Calculated properties

Within SOGGA, Ba3CdO4 (space group Cmmm) is found to have a B_0 of 67 GPa.